With optB88-vdW//rev-vdW-DF2, we obtain for Mo(CO)(NO)* → Mo(CO)* + NO* on Mo(111) (remark: this method puts whole depositions too far uphill) a ΔE of reaction with adsorbates at infinite separation of 0.27 eV.
With RPBE//rev-vdW-DF2, we obtain for *CH2C(C)C(CH2)CH2 → *CH2C(C)C(CH)CH2 + *H over Ru(10-15) (remark: not checked against measurements) a ΔE of reaction with adsorbates at infinite separation of -0.02 eV.
With rev-vdW-DF2//r2SCAN+rVV10, we obtain for the reaction O-H* + HfI4 → O-HfI3* + HI at a full inhibitor layer of acetic acid (bound by AcOH + OH* → C2H3O2* + H2O; 3.4 per nm²) on a-SiO2 with a surface OH coverage of 4.1 per nm² (1.45 nm² of surface per supercell) (remark: not checked against measurements; one patch of a glass that a learned potential made; the slab has a lower form) an energy change of reaction from isolated reactants to adsorbed products of -0.70 eV and a reaction energy between isolated reactants and isolated products of -0.35 eV.
With rev-vdW-DF2, we obtain for CH3C(CH3)NH(a) → CH3C(CH3)N(a) + H(a) on TiN(100)-N/Ti (remark: not checked against measurements) a ΔE of reaction with adsorbates at infinite separation of 0.71 eV.